Relaxed structures from a DFT study of Cu on In's site near the interface of amorphous HfO2 on amorphous In3GaZn2O8

They can include metastable forms and reference structures, such as a clean host or a free molecule. Learned potentials proposed many of the starting structures, and made any amorphous part.

A periodic cell (CuGa20Hf80In59O320Zn40, charge -1, net moment 1 μB), relaxed in HSE06:
520
Lattice="11 11 0 -11 11 0 0 0 26.6804" pbc="T T T"
In 1.677 9.326 0.246
O 4.308 5.835 0.339
O 4.324 16.76 0.314
In 1.742 20.195 0.256
O 5.125 11.028 0.542
O -6.017 11.078 0.544
O -7.478 8.292 0.718
O 3.44 8.336 0.721
Ga 0.714 14.996 0.749
Ga 0.832 4.074 0.757
O -0.61 16.299 0.835
O -0.492 5.398 0.929
Cu -1.227 12.695 0.904
In -1.369 1.835 0.954
O 0.421 7.797 1.096
Zn -6.045 12.918 1.131
Zn 5.005 12.89 1.129
O 0.477 18.676 1.072
O -3.973 5.305 1.408
Zn -4.096 7.385 1.393
Zn 6.917 7.449 1.45
O -3.599 9.72 1.429
O -3.974 16.373 1.426
O 7.451 9.658 1.477
O -2.148 7.382 1.558
O -2.111 18.366 1.588
In -1.411 9.452 1.766
In -1.396 20.411 1.794
O 0.588 2.575 1.904
O 0.697 10.206 1.935
Zn -3.682 11.621 1.945
In -9.128 11.909 1.928
O 0.465 13.544 1.898
O 1.883 16.018 1.939
O 0.687 21.154 1.87
O 1.924 5.07 1.974
In 4.795 9.549 1.977
In -6.08 9.558 1.972
In 1.828 11.975 2.014
In 3.641 6.563 2.122
In 3.669 17.541 2.085
Zn 7.19 11.425 2.248
Zn -5.109 15.165 2.343
In -2.114 5.29 2.351
Ga 0.715 6.475 2.389
O -1.721 11.492 2.378
Zn 5.925 15.149 2.442
In -2.122 16.249 2.374
Ga 0.758 17.433 2.419
O 9.225 11.427 2.485
O -7.506 13.154 2.461
O 3.521 13.171 2.458
O -4.595 13.324 2.47
O 6.429 13.304 2.5
O -5.604 7.632 2.742
O -1.835 3.226 2.772
O 5.36 7.663 2.769
O -7.905 10.397 2.915
O 3.089 10.434 2.968
O -1.875 14.298 3.019
Zn 3.011 3.841 3.279
O 2.092 7.361 3.283
Zn 2.985 14.852 3.263
O 2.139 18.338 3.275
O 4.596 5.055 3.423
O 4.585 16.056 3.43
O 5.754 10.742 3.541
O -5.227 10.764 3.521
O -0.532 6.017 3.65
O -0.506 16.99 3.646
In 1.501 9.253 3.704
In 1.53 20.232 3.695
Zn -6.805 11.837 3.844
O -0.795 9.147 3.873
Zn 4.189 11.87 3.866
O -0.742 20.11 3.89
In -0.007 3.346 3.996
Zn -3.328 13.424 3.967
Zn 7.749 13.438 3.959
In -0.046 14.401 4.046
O -3.128 5.644 4.232
O 0.639 1.279 4.306
O 0.675 12.318 4.296
O -3.1 16.687 4.287
In -1.078 11.194 4.439
In 9.918 11.121 4.527
In -1.803 7.431 4.649
In -5.252 6.601 4.66
In 5.766 6.594 4.663
In -1.786 18.409 4.664
O 1.829 3.998 4.765
O 1.826 15.02 4.764
O -3.757 8.119 4.88
O 7.257 8.138 4.863
O -2.996 11.7 4.947
O 7.992 11.694 4.95
In -4.381 9.985 5.27
In 6.597 9.966 5.316
O -7.557 12.321 5.501
O 3.447 12.344 5.527
O -1.206 3.688 5.634
O 3.808 6.916 5.668
O -9.178 9.282 5.745
O 1.812 9.298 5.749
O -3.936 14.112 5.714
O 7.055 14.107 5.677
O -1.166 14.753 5.744
O 3.817 17.912 5.683
Ga -2.919 4.667 5.841
Ga -2.897 15.664 5.872
In 2.588 5.27 6.218
In 2.583 16.273 6.228
O -4.696 5.523 6.346
O -6.28 9.719 6.303
O 4.705 9.725 6.318
In -9.492 12.116 6.251
In 1.5 12.128 6.255
O -4.71 16.525 6.357
O -1.126 7.914 6.539
Ga -7.659 8.478 6.517
Ga 3.323 8.475 6.513
O 10.631 11.018 6.532
O -0.384 11.055 6.497
O -1.118 18.908 6.555
Zn 0.259 9.192 6.948
Ga -6.759 11.41 6.902
Ga 4.231 11.416 6.923
Zn -5.502 14.608 6.873
Zn 5.496 14.606 6.868
In -3.384 12.429 6.952
In 7.605 12.438 6.952
Zn 0.296 20.157 6.978
O -3.602 10.368 7.189
O 7.406 10.376 7.205
O -2.201 5.301 7.45
O -5.452 12.576 7.397
O 5.547 12.583 7.404
O 3.814 4.253 7.49
O 1.009 5.504 7.486
O 3.823 15.266 7.494
O -2.252 16.312 7.52
O 1.021 16.522 7.514
In -0.438 3.967 7.657
In -0.429 14.987 7.715
O 0.831 2.24 7.917
Ga -1.864 7.035 7.931
O -8.281 11.284 7.906
O 2.71 11.284 7.919
O 0.834 13.245 7.936
Ga -1.868 18.045 7.952
O -1.934 2.306 8.068
O -1.943 13.303 8.096
Zn -4.644 6.056 8.164
O 2.815 8.104 8.25
Zn -4.613 17.041 8.177
O 2.822 19.113 8.254
In -0.707 11.581 8.559
In 10.29 11.57 8.567
O -3.472 7.551 8.735
O 7.523 7.569 8.752
O 0.454 9.761 8.845
O -4.684 15.074 8.822
O 6.326 15.084 8.808
O 0.468 20.755 8.867
Zn 1.465 6.721 8.971
Zn 1.473 17.731 8.994
In -3.986 9.664 9.072
In 7.017 9.665 9.088
O -0.605 7.013 9.281
O -0.606 18.017 9.299
Zn -5.596 12.324 9.403
Zn 5.414 12.325 9.417
Zn -8.879 12.926 9.352
Zn 2.125 12.918 9.362
In 4.292 4.467 9.531
In -8.383 9.788 9.521
In 2.592 9.775 9.523
In 4.297 15.465 9.537
O -6.009 10.39 9.575
O 5.004 10.394 9.578
In -2.987 3.357 9.744
O -1.98 10.035 9.726
O 9.026 10.037 9.736
O -3.734 12.241 9.738
O 7.281 12.255 9.729
O -0.974 4.228 9.786
O -5.74 6.418 9.825
O 5.265 6.412 9.832
In -2.995 14.35 9.753
O -0.972 15.228 9.812
O -7.03 13.457 9.888
O 3.976 13.457 9.892
O 2.652 5.653 10.246
Ga -0.516 8.797 10.245
O 2.658 16.648 10.258
Ga -0.507 19.795 10.261
O -0.585 1.19 10.518
O -0.586 12.186 10.521
O 1.31 8.039 10.695
O -8.693 11.442 10.738
O 2.309 11.434 10.745
O 1.317 19.021 10.714
Ga -1.209 5.897 10.77
Ga -1.21 16.9 10.789
In -4.002 7.051 10.974
In 6.997 7.052 10.983
In 3.776 7.172 11.13
O -4.372 9.066 11.144
In 3.772 18.177 11.132
O 1.638 2.957 11.182
O -3 5.263 11.16
O 6.63 9.068 11.161
In -2.489 11.569 11.245
In 8.513 11.578 11.249
O 1.639 13.953 11.192
O -3.001 16.264 11.171
O -1.848 7.655 11.319
O -1.849 18.658 11.335
O -7.439 9.14 11.547
O 3.56 9.135 11.542
Ga -5.849 10.126 11.534
Ga 5.148 10.124 11.537
In -0.398 3.021 11.577
In -0.4 14.016 11.586
O -2.492 2.702 11.764
Zn -10.25 11.376 11.844
Zn 0.746 11.376 11.845
O -2.496 13.696 11.769
In -7.448 12.914 11.92
In 3.555 12.914 11.925
O 4.033 4.058 12.117
In 2.025 4.776 12.101
O -0.21 9.68 12.079
O 4.034 15.056 12.121
In 2.025 15.773 12.11
O -0.203 20.677 12.085
O -0.133 5.227 12.16
O -5.59 11.876 12.227
O 5.415 11.876 12.225
O -0.132 16.227 12.174
O -5.599 6.741 12.542
O 5.403 6.741 12.549
In 1.317 8.317 12.771
In 1.318 19.312 12.786
Zn -2.959 4.209 12.899
Zn -2.962 15.203 12.907
O -2.95 10.688 13.021
O 8.06 10.698 13.027
In -1.885 8.789 13.077
In -1.883 19.793 13.089
O -0.176 1.508 13.155
O 2.589 6.588 13.158
O -0.174 12.509 13.16
O 2.592 17.585 13.173
Ga 4.968 5.088 13.274
Ga 4.969 16.091 13.274
O -8.386 12.002 13.561
O 2.619 12.006 13.566
O -5.797 9.852 13.675
O 5.203 9.853 13.674
O -4.614 15.089 13.806
O 6.389 15.092 13.799
O 1.227 3.927 13.947
O -0.304 7.486 13.851
O -0.305 18.485 13.863
Zn -5.13 8.044 13.976
Zn 5.869 8.045 13.98
O 1.229 14.928 13.956
O -3.271 7.735 14.094
O 7.73 7.753 14.116
Hf -4.642 11.414 14.209
Hf 6.363 11.409 14.213
Zn -7.628 10.366 14.333
Zn 3.374 10.368 14.33
O -1.805 4.594 14.411
Hf -0.029 5.577 14.365
O -1.809 15.591 14.419
Hf -0.032 16.574 14.374
O 2.235 8.768 14.637
Hf 1.192 2.028 14.683
O -8.766 8.765 14.65
Zn -1.207 11.733 14.704
Zn 9.792 11.727 14.7
Hf 1.194 13.028 14.687
O 4.316 5.302 15.009
O 4.319 16.299 15.012
O -5.789 12.923 15.101
O 5.215 12.922 15.098
Hf 3.131 7.001 15.338
Hf 3.129 17.994 15.345
O -10.503 10.948 15.395
O 0.498 10.952 15.391
O 8.08 11.443 15.393
O -2.925 11.461 15.382
Zn -2.709 6.713 15.567
Zn -2.711 17.719 15.581
O -0.557 2.436 15.658
O -6.109 7.973 15.669
O 4.894 7.976 15.675
O -0.553 13.442 15.666
O 1.485 5.912 15.808
Hf -5.181 14.899 15.78
Hf 5.826 14.892 15.773
O 1.482 16.91 15.82
O -0.988 5.949 16.246
O -5.129 10.768 16.191
O 5.87 10.765 16.188
O -8.536 13.369 16.23
O 2.467 13.378 16.232
O -7.873 10.715 16.292
O 3.127 10.717 16.288
O -0.994 16.949 16.254
Hf -1.738 3.864 16.431
O -4.041 5.444 16.384
O -3.518 13.81 16.391
O 7.491 13.804 16.385
Hf -1.745 14.863 16.441
O -4.049 16.451 16.391
Hf -9.622 9.738 16.683
Hf 1.378 9.737 16.675
Hf -6.651 12.211 16.854
Hf 4.347 12.211 16.851
O -3.36 7.934 17.056
O 7.646 7.935 17.079
O 2.48 7.828 17.243
Hf -5.188 8.929 17.198
Hf 5.816 8.935 17.204
Hf -3.216 11.918 17.314
Hf 7.791 11.917 17.32
O -6.341 14.386 17.345
O 4.673 14.39 17.343
O 2.482 18.828 17.26
O -0.199 8.291 17.372
O -0.203 19.291 17.391
O 0.151 4.109 17.588
Hf 0.658 6.418 17.636
O 0.14 15.118 17.6
Hf 0.646 17.416 17.647
O -1.531 10.692 17.659
O 9.474 10.686 17.676
Hf 2.032 3.313 17.911
Hf 2.018 14.319 17.911
O -1.746 2.08 18.246
O -2.353 4.657 18.21
O -1.753 13.087 18.237
O -2.362 15.663 18.219
Hf -3.909 6.018 18.348
Hf -1.955 8.812 18.329
O -5.046 12.273 18.338
O 5.949 12.272 18.327
O -5.683 7.389 18.433
O 5.316 7.398 18.437
Hf -3.911 17.026 18.358
Hf -1.954 19.811 18.358
O -6.501 9.89 18.528
O 4.505 9.899 18.528
O -3.779 10.019 18.513
O 7.225 10.027 18.527
O -9.705 10.676 18.478
O 1.292 10.677 18.467
O 2.195 5.184 18.7
O -7.629 12.883 18.685
O 3.368 12.894 18.681
O 2.185 16.187 18.709
O 0.907 2.139 19.126
O 0.902 13.138 19.118
Hf -0.505 0.57 19.233
Hf -0.511 11.573 19.222
O -5.031 15.819 19.317
O 5.992 15.804 19.328
Hf -0.933 3.678 19.428
Hf -7.367 8.144 19.41
Hf 3.643 8.153 19.414
Hf -0.947 14.683 19.439
O -0.297 5.877 19.494
O -2.634 7.188 19.484
Hf -5.746 14.002 19.468
Hf 5.245 13.995 19.453
O -0.309 16.89 19.509
O -2.647 18.193 19.517
O 1.528 7.723 19.74
O 1.522 18.73 19.764
O -0.973 9.493 19.974
Hf -5.107 10.69 20.023
Hf 5.9 10.703 20.037
O -0.974 20.499 20.005
Hf -8.492 11.684 20.102
Hf 2.497 11.688 20.092
O 6.827 13.433 20.518
O -4.167 13.48 20.542
Hf 1.549 5.78 20.63
Hf 1.535 16.784 20.639
O -1.155 1.948 20.706
O -2.28 4.495 20.718
O 3.641 6.558 20.663
O 2.723 9.726 20.742
O -6.471 12.035 20.733
O 4.515 12.037 20.728
O -1.163 12.947 20.694
O -2.285 15.5 20.734
O 3.639 17.55 20.659
O -8.273 9.723 20.753
O -5.927 9.021 20.911
O 5.068 9.033 20.911
O 0.5 3.996 21.026
O -10.352 11.193 21.006
O 0.639 11.188 20.988
O 0.487 15.003 21.03
Hf -1.681 6.333 21.126
Hf 0.716 9.076 21.169
O -6.698 14.69 21.166
O 4.304 14.689 21.157
Hf -1.691 17.333 21.155
Hf 0.715 20.083 21.201
O -3.665 10.633 21.355
O 7.323 10.625 21.392
O -8.683 12.924 21.732
O 2.298 12.927 21.721
O 0.127 6.967 21.866
O 0.113 17.983 21.888
Hf -3.488 14.498 22.047
Hf 7.495 14.487 21.998
Hf 0.334 2.153 22.082
O -2.952 7.586 22.076
Hf 0.309 13.148 22.094
O -2.934 18.598 22.125
Hf 4.392 16.489 22.245
Hf 4.395 5.494 22.251
O -4.587 5.2 22.395
O -4.59 16.209 22.407
O 2.267 5.619 22.529
O 2.259 16.641 22.538
Hf -7.095 9.143 22.608
Hf 3.899 9.155 22.608
Hf -2.783 9.504 22.625
O -0.772 9.364 22.732
Hf 8.22 9.519 22.677
Hf -6.819 13.147 22.674
Hf 4.15 13.149 22.661
O 1.963 8.565 22.814
O 1.968 19.563 22.826
O -0.763 20.405 22.805
O -2.127 5.345 23.056
O -6.765 11.033 23.131
O 4.214 11.048 23.129
O -2.147 16.318 23.096
O -2.106 2.614 23.282
O -6.22 7.368 23.272
O 4.784 7.391 23.273
O -4.779 13.341 23.279
O 6.196 13.361 23.26
O -2.054 13.579 23.28
O 0.61 0.68 23.725
O 0.563 11.676 23.679
O -6.943 15.042 23.658
O 4.029 15.047 23.651
O 0.421 3.248 23.818
Hf -3.711 6.567 23.797
Hf 1.353 6.857 23.814
O 0.454 14.245 23.823
Hf -3.732 17.582 23.818
Hf 1.34 17.867 23.826
O -3.713 8.627 24.226
O -2.37 10.868 24.224
O 7.279 8.652 24.267
O 8.63 10.91 24.252
Hf -1.291 4.221 24.562
Hf -0.469 10.183 24.637
O -7.777 12.817 24.574
O 3.205 12.824 24.564
Hf -1.247 15.165 24.578
Hf -3.409 12.683 24.698
Hf 7.546 12.697 24.667
Hf -0.474 21.252 24.701
O -7.243 9.198 24.849
O -0.04 5.885 24.907
O 3.736 9.235 24.855
O 6.152 11.194 24.934
O -0.076 16.901 24.9
O -5.218 5.817 24.999
O 5.738 5.829 25.014
O 2.823 6.313 25.028
O -4.843 11.202 24.98
O 2.806 17.303 25.045
O 0.601 8.453 25.212
O 0.601 19.508 25.234
Hf 1.173 1.91 25.261
Hf -6.867 11.115 25.282
Hf 4.153 11.139 25.288
Hf 1.165 12.82 25.275
O -3.011 14.541 25.408
O -2.981 3.505 25.483
O -2.541 6.223 25.455
O -2.608 17.288 25.492
Hf 3.849 4.384 25.62
Hf -6.494 7.383 25.581
Hf 4.48 7.43 25.61
Hf 3.762 15.323 25.613
Hf -3.656 9.864 26.024
Hf 7.304 9.897 26.082
O -0.163 0.596 26.19
O -0.41 3.139 26.21
O -1.688 9.111 26.179
O 0.045 11.324 26.156
O -0.475 13.906 26.174
O -1.686 20.153 26.222
O 2.163 3.526 26.276
Zn -4.298 4.646 26.302
O 2.078 14.501 26.274
Zn -4.208 15.73 26.306
Hf -0.942 7.106 26.357
O 5.201 14.19 26.414
Hf -0.978 18.091 26.377
O -4.927 8.297 26.521
O -8.645 11.274 26.493
O -5.756 14.277 26.501
O 6.043 8.323 26.56
O 2.484 11.358 26.59
O -2.928 11.938 26.612
O 7.955 11.967 26.633
